First-principles data

Within PBEsol, RuAu2O2F4 (C2/m) (remark: doubtful) is found to have a reflectance at 589 nm of 40.88 %, a n(589 nm) of 1.408 and an Im(ñ) at 589 nm of 1.931.